PdSbAs in P213
functional: r²SCAN
volume per atom: 20.6 Å³/atom

monoclinic GaZn2Ba3 in C2/c
functional: PBEsol
magnetization M: 0.00 μB per atom

Ag2HgGeTeS3 in Cm, (110) surface
functional: r²SCAN+rVV10
surface energy per unit area: 0.42 J/m²

monoclinic Mn3Cd2O8 in C2/m
functional: HSE06
theoretical VBM–CBM gap: 3.15 eV

orthorhombic Ga2CaTe4 in Cccm
functional: r²SCAN+rVV10
formation enthalpy: -0.80 eV atom⁻¹

monoclinic SnBe15Te8S8 in C2, carriers: holes
functional: HSE06
hole mass mh along the lowest-mass direction with the HSE06 hybrid functional: 1.41 m0
maximum effective mass of holes over all directions with the HSE06 hybrid functional: 2.98 m0
assured hole density-of-states effective mass (HSE06): 2.13 m0
valence band complexity factor Nv*K* from HSE06: 1.2
assured p-type complexity factor at the HSE06 level: 1.2
minimum vertical separation between the two highest valence bands near the VBM (HSE06): 1.20 eV

orthorhombic IrTi3O in Cmcm
functional: r²SCAN
elongation of the equilibrium crystal habit: 1.1
Wulff shape flatness: 1.03
Wulff area fraction of the main facet family: 24 %
area-averaged γ of the equilibrium crystal shape (ECS): 2.092 J/m²
5 nm particle formation energy: -1.379 eV atom⁻¹
sphericity (Wulff construction): 0.95

cubic Ti2Sc2O7 in Fd-3m
functional: r²SCAN
bulk modulus: 211 GPa

triclinic CuGd3O6 in P-1
functional: HSE06
theoretical minimum vertical gap between the valence and conduction bands: 2.50 eV

trigonal Nb2FeBa3O9 in P-3m1
functional: r²SCAN
remark: the magnetic order is undecided
highest magnetic moment on any atom: 3.59 μ_B
Js: 0.23 T
ferromagnetic stabilization energy relative to the lowest competing magnetic order: 0.0 meV per magnetic atom

tetragonal NiY5S4 in I4/m
functional: r²SCAN
shear modulus μ: 49 GPa
Young's modulus E: 123 GPa

tetragonal Ga5Co4Fe in P4/mmm
functional: r²SCAN
bulk modulus: 161 GPa

monoclinic TiPt7Na16H16F64 in C2/m
functional: HSE06
theoretical band gap with SOC: 4.59 eV

monoclinic Ag3ScP2O8 in C2/m
functional: HSE06
theoretical VBM–CBM gap: 3.32 eV

rhombohedral Sn2Ru3Nb2(11-20) slab in R3m
functional: learned potential, on a structure that it relaxed and DFT didn't
E_ads of CO (MLIP energy and geometry, no DFT relaxation): -2.26 eV

monoclinic Sn2OF5 in C2/m
functional: r²SCAN+rVV10
theoretical VBM–CBM gap: 2.47 eV